Calculated properties

With MACE-MPA-0 (machine-learned potential), we obtain for Fe2CoNi (space group P4mm) (+1.5% uniaxial strain along [100]) an atomic volume of 11.6 Å³ per atom.